At the LDA level, the (110) surface plane of tetragonal PdCuZnAl in No. 99 (slab thickness = 6.4 Å) (remark: doubtful) shows an average DOS within approximately ±0.2 eV of the Fermi level of 0.383 states/eV per atom.
At the OFR2 level, a substitutional antimony impurity at the silicon site in tetragonal calcium silicon nitride in No. 122 (1 out of 16) (remark: doubtful: it includes the strain energy of another functional's geometry) shows a substitution energy of 5.88 eV.
At the MS-PBEl level, orthorhombic NaBaNb2O6 in No. 65 shows an average DOS within approximately ±0.4 eV of the Fermi level of 0.181 states/eV per atom.
According to r2SCAN, a neutral cobalt vacancy (site 3 of 5) in trigonal NbCo3 in No. 156 (Co-rich environment, 36 atoms per supercell) (remark: not the ground state; doubtful) has an E_f of 1.63 eV.